1. Er₄Ni₁₃C₄ in Cmmm: r2SCAN unscreened Drude ħω_p 2.15 eV, smallest principal value of unscreened ħω_p 1.90 eV, first (lowest) plasmon energy 11.84 eV, −ε′/ε″ (633 nm) 0.04, opaque-surface solar absorptance α_sol 44 %, daylight transmittance of a 10 nm film 27 %
2. Ba6AuAs2N in P21/c: r2SCAN+rVV10 DOS(E_F) (with SOC) 0.19 per eV per atom
3. MoF₅ in C2/m: r2SCAN+U+rVV10 stiffness coefficient c44 13.4 GPa, stiffness coefficient c55 11.6 GPa, stiffness coefficient c66 17.9 GPa, stiffness coefficient c15 -3.2 GPa, stiffness coefficient c25 1.1 GPa, stiffness coefficient c35 -6.1 GPa
4. Sr3Mn2GaO9 in P-3m1: r2SCAN+U interband contribution to ε_2 at 0.5 eV 5.5, interband contribution to ε_2 at 0.75 eV 1.4, interband contribution to ε_2 at 1 eV 0.56, interband contribution to ε_2 at 1.25 eV 0.23, interband contribution to ε_2 at 1.5 eV 0.44, interband contribution to ε_2 at 2 eV 1.7
5. Ti₃P in P4₂/n: r2SCAN principal EFG component V_zz at the P site -0.97 ×10²¹ V/m², phosphorus electric field gradient (EFG) asymmetry parameter 0.71
6. TaWIr6 in P4/mmm: r2SCAN interband contribution to ε_2 at 3 eV 34, interband contribution to ε_2 at 5 eV 15
7. NiPt₂Ag in R3m: r2SCAN Ni atomic magnetic moment μ(Ni) 1.11 Bohr magnetons
8. Ni2Au3Zn4 in C2/m: r2SCAN stiffness coefficient c46 -1.7 GPa
9. Y₂Co₁₄B in P4₂/mnm: r2SCAN B atomic magnetic moment μ(B) -0.11 Bohr magnetons
10. Y5Cu3 in P-1: r2SCAN mean atoms-in-molecules (AIM) basin volume for Y 20.9 Å³, mean atoms-in-molecules (AIM) basin volume for Cu 31.9 Å³
11. Y₂HfO₅ in P2₁/c: r2SCAN electron effective mass m_e* along the b direction 1.5 m₀, conduction-band effective mass at 10° from the c axis 1.8 m₀, effective mass of electrons at an angle of 10° to the normal of the (100) plane 6.0 m₀
12. BaHg₆ in Pnma: r2SCAN formation enthalpy -0.3 eV per atom
13. Ba2Co9O14 in R-3: r2SCAN+U effective valence band density of states (300 K) 7.4e+20 cm⁻³, ΔE to next VB (same spin) 0.00 eV, absolute energy difference between the majority- and minority-spin VBMs 0.10 eV
14. La₆AsP₃Se₂ in C2/m: r2SCAN+rVV10 density of states at the Fermi level 0.32 per eV per atom
15. C₅H₉BCl₃CuNO₃ in Cc: r2SCAN+rVV10 shortest H–Cl distance 2.11 angstrom, shortest Cu–Cl distance 2.27 angstrom
16. Fe₄RhPd₄ in I4/mmm: r2SCAN saturation magnetization 1.42 T, spin polarisation at the Fermi level -46 %